Calculations on MoWIr4Al2 (space group P4/mmm) with PET-OMat-S (machine-learned potential) yield a bulk modulus of 266 GPa.